According to revPBE, CuAu-ordered InGaSb$_2$ (remark: doubtful) has a Hill shear modulus of 21.84 GPa, an E$_{VRH}$ of 54.75 GPa, an elastic stiffness c11 of 68.53 GPa, an elastic stiffness c12 of 15.43 GPa, an elastic stiffness c13 of 26.50 GPa and an elastic stiffness c33 of 59.13 GPa. According to r2SCAN, a nanosheet of Ge$_2$Bi$_3$SbTe$_8$ (-3% biaxial strain in its plane) has an electron affinity (EA) of 3.8 eV. According to PBEsol, B2 VMn (remark: without LO-TO splitting) has a top zone-centre optical mode of 258 cm⁻¹. At the rVV10 level, orthorhombic Ge$_2$TeSe [Pmc2$_1$] (+1.2% biaxial strain in the (001) plane) shows a volume of 28 Å3/atom. At the rev-vdW-DF2 level, monoclinic MnI$_2$ [C2/m] shows a magnetic moment of 0.0 μB per atom. According to PBE, tetragonal Sr$_3$ZrRuO$_7$ [I4mm] (remark: doubtful) has a DOS within ~0.4 eV of E$_F$ of 0.236 states/eV per atom. At the PBE level, rhombohedral Sn$_2$CSi [R3m] shows a formation energy from the elements of 0.6 eV atom⁻¹. At the PBEsol level, orthorhombic In$_3$AlN$_2$Sb$_2$ [Pmm2] (-1.6% uniaxial strain along [010]) shows a unit-cell parameter a of 3.298 Å, a b-axis lattice constant of 4.220 Å, a lattice constant c of 12.56 Å, a density of 6.107 g cm⁻³, a mean nearest-neighbour (NN) spacing of 2.263 Å and a shortest center-to-vertex distance in the Sb coordination polyhedron of 2.691 Å. At the r2SCAN level, trigonal BaSrCd$_4$As$_4$ [P-3m1] (at 2 GPa) shows a unit-cell parameter a of 4.468 Å, a lattice constant c of 14.98 Å, a density of 6.246 g cm⁻³, a mean nearest-neighbour (NN) spacing of 2.816 Å, a shortest center-to-vertex distance in the Ba coordination polyhedron of 3.270 Å and a largest Ba–ligand distance in the first coordination shell of 3.270 Å. At the PBEsol level, monoclinic Si$_5$C$_4$Ge [Cm] (+1% uniaxial strain along [100], other dimensions held) shows a DOS within ~0.2 eV of E$_F$ of 0.110 states/eV per atom, a strain energy E$_s$ of 1.165 meV/atom and a σ (uniaxial, tension positive) of 3.698 GPa. At the r2SCAN level, tetragonal Y$_2$Lu$_5$GaN$_8$ [P4/mmm] shows a formation energy from the elements of -1.7 eV atom⁻¹. At the r2SCAN level, Cd2Bi [Fmmm] (remark: doubtful: it includes the strain energy of another functional's geometry) shows a formation energy from the elements of 0.1 eV atom⁻¹.